Formula	System	Theory	Remark	Quadrupole coupling C_Q of ¹¹⁵In [MHz]	Field-gradient asymmetry η
a-InGaZnO4 cooled at a rate of 3 × 10¹² K/s	In atom (bonded to 4 O; to 5 O without the defect; 3.78 Å from the defect) at an O vacancy holding one H (charge -1; as H on metal; the missing O was bonded to 1 In, 1 Ga and 2 Zn; nearest metals Ga at 1.7 Å, Zn at 1.9 Å, In at 2.4 Å, Zn at 2.5 Å and Ga at 3.5 Å)	r2SCAN meta-GGA	such values missed their lab check, which had only other elements; a learned potential made the glass; it may ionize in a larger cell; metals trap two of the electrons, and in HSE06 such forms are almost never as stable as charge +1	191	0.17